Calculated properties

Q: What does r2SCAN-D4//ωB97X-D3(BJ) give for the gas-phase proton-transfer reaction Al(C2H5)2Cl + HCl → Al(C2H5)Cl2 + C2H6?
A: The heat of reaction ΔH at 298 K is -170.8 kJ/mol.

Q: What does B2GP-PLYP-D3(BJ)//ωB97X-D3(BJ) give for gaseous IrCp(CO)(NCMe) (name: (acetonitrile)(carbonyl)(cyclopentadienyl)iridium) (remark: not checked against measurements)?
A: The vertical ionisation energy (VIE) is 7.49 eV, the adiabatic ionization energy (rearranged cation) is 6.28 eV and the VDE of the anion is 2.42 eV.

Q: What does r²SCAN give for an O atom (bonded to 2 Ga and 1 Zn; 3.65 Å from the defect) at an O vacancy holding two H (charge +2; as one H on metal and a hydroxyl; the missing O was bonded to 1 In, 1 Ga and 1 Zn; nearest metals Ga at 2.1 Å, Zn at 2.2 Å, In at 2.7 Å, Ga at 2.8 Å and Zn at 3.1 Å) in amorphous indium gallium zinc oxide with an atomic ratio of In:Ga:Zn = 1:4:1 (remark: not checked against measurements; a learned potential made the glass; without the cell's charged background, about 0.2 eV higher per unit of positive charge; with the core hole its sign may differ)?
A: The initial-state O 1s core-level binding energy shift relative to the O average in the defect-free film is 0.13 eV and the defect-induced initial-state shift in the O 1s binding energy of the same atom is 0.05 eV.

Task: estimate the HISS result for interstitial H near the amorphous SiO2/β-Ga2O3(010) interface (5.3 Å into the β-Ga2O3 from interface 2, bonded to 1 O at charge +1, bonded to 1 O at charge -1, Fermi level at the VBM of β-Ga2O3, against H2 molecules) (remark: one site in one model; the H stays a proton, with its electrons on the stack's own atoms; not checked against measurements).
Answer: formation energy of the defect with charge q = -1 6.13 eV